First-principles data

Calculations on the point defect Ta_W in a sheet of WAg2Se4 (on 1 of 4 sublattice sites) with r2SCAN+rVV10 (remark: doubtful) yield a net spin magnetic moment per cell of 0.500 μ_B and a max. atomic spin moment m_s of 0.048 μ_B. Calculations on trigonal HfY2N3 [No. 164] with GGA-PBEsol yield a density of states within about 0.4 eV of the Fermi energy of 0.182 states/eV per atom. Calculations on monoclinic WNb3S8 [No. 8] with r2SCAN+rVV10 (remark: doubtful: the cell's symmetry or starting geometry may have kept it from a lower structure) yield a density of states within about 0.4 eV of the Fermi energy of 0.531 states/eV per atom. With GGA-PBEsol, we obtain for Ta substituting for Sn in Hf2SnGeO8 [Pm] (1 in 4) a substitution energy E_sub of -2.67 eV. Calculations on V substituting for Nb in NbSn5 [Pmma] (1 in 4) with r2SCAN+SOC yield a density of states within about 0.4 eV of the Fermi energy of 0.471 states/eV per atom. Calculations on tetragonal CoRu3V4 (110) [No. 123] (thickness t = 8.4 Å) with r²SCAN (remark: doubtful) yield a net magnetic moment μ of 0.19 μB per atom. With GGA-PBEsol, we obtain for monoclinic indium(III) sulfide (In2S3) [No. 9] a median energy of optical transitions of 5.243 eV. With EAM (force field), we obtain for tetragonal CoW2 (101) [No. 140] (thickness t = 9.2 Å) a surface energy of 2.67 J/m^2. Calculations on the point defect Ge_Si^{0} in orthorhombic Ni4Sc3Ge2Si2 [No. 71] (33-atom cell, μ_i = μ_i(pure element)) with r2SCAN+rVV10 yield an E_f of 0.46 eV. With HSE, we obtain for hexagonal AgBa2LiP2 [No. 187] a calculated electronic band gap of 1.13 eV. Calculations on a (001) film of CaIn2Ir4Sn4 (about 14 Å thick (on the ordered crystal's own axes), with Ge for the outermost Sn) with MS-B86bl yield a density of states within about 0.2 eV of the Fermi energy of 0.443 states/eV per atom. Calculations on the point defect Sn_Cu in cubic Cu3Ir4O12 [No. 204] (on 1 of 6 sublattice sites) with HSE yield a substitution energy E_sub of -2.25 eV. Calculations on tetragonal B2AsP [No. 115] with DFT-LDA yield a volume of 12.3 Å³ per atom. With r²SCAN, we obtain for the point defect Si_As in trigonal AlIn3AsSb3 [No. 156] (on 1 of 4 sublattice sites) a substitution energy E_sub of 1.43 eV. Calculations on the point defect V_Zn^{0} (site 3 of 3) in monoclinic Zn3Pd [No. 12] (32-atom supercell) with r²SCAN yield an average outward displacement of the defect's nearest neighbors of -0.039 Å and a maximum host-atom displacement Δr_max of 0.089 Å. With GGA-PBEsol, we obtain for hexagonal PdY2As2 (11-20) [No. 186] (thickness t = 8.5 Å) (remark: doubtful: the gap is so narrow that the bands may be crossed or inverted) a calculated electronic band gap of 0.14 eV.